First-principles data

orthorhombic Ru2WTa3 [Imma]
functional: DFT (r2SCAN)
bulk resistivity times mean free path along the axis where the product is largest: 23.8 ×10⁻¹⁶ Ω m²

Ca2PdGe3 [P6/mmm]
functional: DFT (r2SCAN)
bulk resistivity times mean free path along the axis where the product is largest: 44.1 ×10⁻¹⁶ Ω m²

Sc2RuAuC [P4/mmm]
functional: DFT (r2SCAN)
bulk resistivity times mean free path along the axis where the product is largest: 17.6 ×10⁻¹⁶ Ω m²

orthorhombic InNbTi3 [Cmcm]
functional: DFT (r2SCAN)
bulk resistivity times mean free path along the axis where the product is largest: 44.2 ×10⁻¹⁶ Ω m²
spin polarization of the current: 15 %